DFT results

When In4AsPSb2 (Cm) is calculated with rSCAN (remark: doubtful: it includes the strain energy of another functional's geometry), the energy of mixing ΔE_mix (reference states: In2AsSb and In2PSb, both in space group Cm) is 1.708 meV per atom.